DFT results

With r2SCAN, we obtain for tetragonal Cu5Al2Si(100) (space group I4/mmm) (7.5 Å thick film) a mean distance to the closest neighbouring atom of 2.437 angstrom.

With TASK, we obtain for tetragonal SrRu2Ge2(100) (space group I4/mmm) (4.3 Å thick film) a calculated band gap of 0.0 eV.

Calculations on cubic titanium arsenide(001) (space group P2_13) (5.0 Å thick film) with r²SCAN+SOC yield a DOS within ~0.4 eV of E_F of 0.612 states/eV per atom.

With HSE12+SOC, we obtain for the (10-10) surface of BeZn2STe2 (space group P63mc) (10.4 Å film) an ionisation energy of 5.6 eV.